crystal	space group	system	method	remark	surface formation energy [J m⁻²]
(110) SrPbSe2 surface	P4/mmm, No. 123	12.3 Å thick film	HISS+SOC	doubtful: it includes the strain energy of another functional's geometry	0.25
(001) B-Ta2O5 surface	-	5.4 Å thick film	SevenNet-l3i5+D3(BJ) (machine-learned potential)	-	1.68
(100) Na2AgAsS4 surface	I-4, No. 82	3.5 Å thick film	hybrid DFT (HSE06)	-	0.18
(11-20) FePt2Ni2 surface	R3m, No. 160	6.6 Å thick film	r2SCAN+rVV10	doubtful: it includes the strain energy of another functional's geometry	2.45
(100) PbTi2O5 surface	Pmmn, No. 59	5.6 Å thick film	hybrid DFT (HSE06)	-	0.76
Ni3Sn2Sb2	Cm	(010) surface, 6.0 Å film	MACE-MPA-0 (machine-learned potential)	-	0.84
Hf2Se	P63/mmc	(0001) surface, 12.2 Å film	DFT (r2SCAN)	-	2.65
(10-10) Zr3Co2PtAl3 surface	P-62m, No. 189	12.0 Å thick film	rVV10	doubtful: it includes the strain energy of another functional's geometry	2.27